formula  symmetry  method  result
CdPbSTe  No. 156  GGA-PBEsol  ρ_calc 6.078 g/cm³; average nearest-neighbor distance ⟨dNN⟩ 2.736 Å; length of lattice vector a 4.208 Å; c-axis length 8.538 Å; mean distance between the lead site and the 4 closest atoms 3.049 Å
Mg3Hg3Se2Te4  P3m1  GGA-PBEsol  ρ_calc 5.893 g/cm³; average nearest-neighbor distance ⟨dNN⟩ 2.716 Å; length of lattice vector a 4.483 Å; c-axis length 21.74 Å; mean distance between the magnesium site and the 4 closest atoms 2.702 Å
ZrWO5  No. 1  GGA-PBE  ρ_calc 5.753 g/cm³; average nearest-neighbor distance ⟨dNN⟩ 1.880 Å; length of lattice vector a 5.559 Å; b 7.908 Å; c-axis length 8.010 Å
MnFeP2  No. 9  GGA-PBEsol  ρ_calc 6.414 g/cm³; average nearest-neighbor distance ⟨dNN⟩ 2.221 Å; length of lattice vector a 6.086 Å; b 10.24 Å; c-axis length 6.490 Å; conventional unit-cell parameter β 117.9 degrees
PtCd3Se3Te  No. 123  r²SCAN  ρ_calc 8.183 g/cm³; average nearest-neighbor distance ⟨dNN⟩ 2.806 Å; length of lattice vector a 5.695 Å; c-axis length 5.612 Å; mean distance between the cadmium site and the 6 closest atoms 2.834 Å
SrYZnTaO6  F-43m  GGA-PBE  ρ_calc 6.707 g/cm³; average nearest-neighbor distance ⟨dNN⟩ 2.149 Å; length of lattice vector a 8.009 Å; mean distance between the yttrium site and the 12 closest atoms 2.832 Å
Mn3Cu2O5  No. 166  GGA-PBE  ρ_calc 5.952 g/cm³; average nearest-neighbor distance ⟨dNN⟩ 2.132 Å; length of lattice vector a 3.095 Å; c-axis length 37.53 Å; mean distance between the copper site and the 6 closest atoms 2.261 Å
TiSiO4  No. 4  r²SCAN  ρ_calc 1.888 g/cm³; average nearest-neighbor distance ⟨dNN⟩ 1.649 Å; length of lattice vector a 5.588 Å; b 9.105 Å; c-axis length 5.588 Å; conventional unit-cell parameter β 120.0 degrees